Compound & Symmetry & Case & Theory & Polarization anisotropy of the absorption onset with spin-orbit coupling [eV] & α$_{SOC}$(589 nm) [per μm] & Solar cell efficiency limit η$_{max}$ at 500 nm absorber thickness including spin-orbit interaction [%] & Independent-particle electronic dielectric constant ε$_{∞}$ with SOC \\
\hline
InS & P63/mmc & gap: HSE06, wavelength: 589, thickness: 500 & r²SCAN with spin-orbit coupling, by independent particles and with the shift to HSE06's gap & 1.31 & 2.09 & 24.2 & 6.49 \\
Tl$_{2}$SnTeSe$_{4}$ & I4/mcm & gap: HSE06, wavelength: 589, thickness: 500 & r²SCAN with spin-orbit coupling, by independent particles and with the shift to HSE06's gap & 0.44 & 27.53 & 17.7 & 12.73 \\